DFT-PBEsol predicts that a neutral In-on-As antisite defect (InAs) (next to 2 B) in InB5P3As3 in Cm (36-atom cell) has a D(E) averaged from about 0.4 eV below to about 0.4 eV above EF of 0.053 states/eV per atom.

r2SCAN+D3(BJ) predicts that a neutral Ti vacancy (14-fold site) in Ti4ZnN2 in Cmcm (42-atom cell, from the pure elements) has a defect formation enthalpy ΔHf of 3.76 eV.

HSE12s gives the (100) face of K2NaTiOF5 in I4mm (11.7 Å film) (remark: doubtful: it includes the strain energy of another functional's geometry) a γ_surf of 0.40 J/m2.

hybrid DFT (HSE06) predicts that a neutral O vacancy (VO) (site 3 of 8) in ordered Sr0.75Ca0.25SnO3 in Pm (40-atom cell, from the pure elements) has a defect formation enthalpy ΔHf of 4.51 eV.

PET-OMat-S (machine-learned potential) predicts that Cl substituting for S (Cl_S) (site 2 of 4) in NbWV2S8 in Imm2 (1 in 16) (remark: doubtful: it includes the strain energy of another functional's geometry) has a substitution energy of -0.73 eV.

r2SCAN+D3(BJ) gives K2CdSnS4 in C2 a conduction-band effective mass of 0.37 mₑ.

rVV10 predicts that Cl substituting for S (ClS) (site 2 of 5) in ordered NbWS2.5Te1.5 in Cm (1 in 10) (remark: doubtful: the cells may differ in a second way, such as a distortion that only some of them made, so their differences needn't come from the stated change) has a D(E) averaged from about 0.4 eV below to about 0.4 eV above EF of 0.402 states/eV per atom.

r2SCAN+SOC gives Zn substituting for Al (ZnAl) (site 1 of 7) in MoAl4 in Cm (1 in 24) a D(E) averaged from about 0.4 eV below to about 0.4 eV above EF of 0.377 states/eV per atom.

HISS gives a film, in (001) orientation, of ScNiAl2 (about 13 Å thick) (remark: doubtful: the average over energy may be far from the value at the Fermi level itself, and can even change the other way) a D(E) averaged from about 0.2 eV below to about 0.2 eV above EF of 0.293 states/eV per atom.

hybrid DFT (HSE06) predicts that Ga substituting for Zn (site 2 of 3) in Hg3Zn3S2Se4 in P3m1 (1 in 12) has a calculated largest spacing between adjacent energy levels near the Fermi level of 0.446 eV and a calculated HOMO-LUMO gap of 0.000 eV.

DFT (r2SCAN) predicts that Mn substituting for Ni (MnNi) in L12 Ni3Fe (1 in 24) has a lattice parameter a of 3.527 Å, a ⟨dNN⟩ (dopant site, 12-fold coordination) of 2.526 Å and a volume change per atom of 1.081 %.

hybrid DFT (HSE06) predicts that FrRbCu2Te2 in Cm has a mean atomic volume of 35.6 Å3/atom.

hybrid DFT (HSE06) gives La4YLuO9 in Cm a calculated largest spacing between adjacent energy levels near the Fermi level of 5.436 eV and a calculated HOMO-LUMO gap of 5.436 eV.

DFT-PBEsol gives Sc substituting for Hf (ScHf) in CrHfAs2 in P-3m1 (1 in 8) a D(E) averaged from about 0.4 eV below to about 0.4 eV above EF of 0.497 states/eV per atom, a M_tot per cell of 0.000 μB and a largest atomic spin magnetic moment of 2.566 μB.

r2SCAN+rVV10 gives Fe substituting for Ni (site 3 of 4) in CaY3Ni8 in Cm (1 in 24) (remark: doubtful: it includes the strain energy of another functional's geometry) a substitution energy of 0.67 eV.

MACE-MPA-0 (machine-learned potential) gives N substituting for Ge in GeSi5 in Pmn21 (1 in 4) a substitution energy of 0.61 eV.